Formula & System & Method & Remark & Transition level above valence band of Ge (+2/0) [eV] \\
\hline
oxygen vacancy near the interface of germanium (111) with GeO$_{2}$ & site in the amorphous GeO$_{2}$ film, 3.0 Å off interface 1, CN = 2 (Ge) & HISS & one site in one model; one charge is only metastable; not converged with the cell's size; the same calculation in HSE06 missed its lab check & -0.81 \\